First-principles data

[hybrid DFT (HSE06)] SiO₂ on (11̄00) 4H-SiC, C atom (bonded to 3 Si at 1.83 to 1.86 Å; 2.9 Å from the defect's centre; 0.8 Å into the 4H-SiC from the interface) at C on Si's site (charge +1; spin moment 1 μB; 2.3 Å into the 4H-SiC from the interface) in a stack (remark: one small model of the interface): IAO-derived net atomic charge q(C) in the ground state = -0.89 e